Simulation summary

Within DD-PBE0 on HSE06 geometries, the Os(In) defect in cubic In₂O₃ (charge +2, spin 3/2, on the In site with 6 O at a mean 2.18 Å, about S6 symmetry, nucleus: Os with 6 O at 1.97 to 1.98 Å, part of the defect and with the most spin) (remark: transition-metal guests' couplings missed their lab check; the orbital term is left out, and may be large; the isotropic part lacks core polarization) is found to have an axial ¹⁸⁹Os hyperfine coupling b (A∥ = a + 2b) of 2.91 MHz.

Within r²SCAN on HSE06 geometries, the Os(Mg) defect in rock salt MgO (charge +3, spin 3/2, about Oh symmetry, nucleus: Os with 6 O at 1.96 to 1.97 Å, part of the defect and with the most spin) (remark: transition-metal guests' couplings missed their lab check; the orbital term is left out, and may be large; the isotropic part lacks core polarization; in a test radical the isotropic part was over 25% off the all-electron value) is found to have an axial ¹⁸⁹Os hyperfine coupling b (A∥ = a + 2b) of 0.00 MHz.

Within r²SCAN on HSE06 geometries, the Os(Ga) defect in zinc blende GaP (charge 0, spin 1/2, about C3v symmetry, nucleus: Os with 4 P at 2.27 to 2.30 Å, part of the defect and with the most spin) (remark: transition-metal guests' couplings missed their lab check; the orbital term is left out, and may be large; the isotropic part lacks core polarization; in a test radical the isotropic part was over 25% off the all-electron value) is found to have an axial ¹⁸⁹Os hyperfine coupling b (A∥ = a + 2b) of 81.5 MHz.